crystal, space group, method, bulk modulus K [GPa]
monoclinic SSe2Zr2, C2/m, r2SCAN+rVV10, 81
Bi12O20Pb sillenite, -, DFT (r2SCAN), 59
Zr3GeO8, P-43m, DFT (r2SCAN), 237
triclinic lead(II) oxalate (PbC2O4), P-1, r2SCAN+rVV10, 32
tetragonal BiOY2, P4/nmm, r2SCAN+rVV10, 89
orthorhombic Ir5Ru, Cmmm, DFT (r2SCAN), 374
trigonal InSiTe3, P-31m, r2SCAN+rVV10, 27
orthorhombic Ca3Ga3Rh, Cmcm, DFT (r2SCAN), 54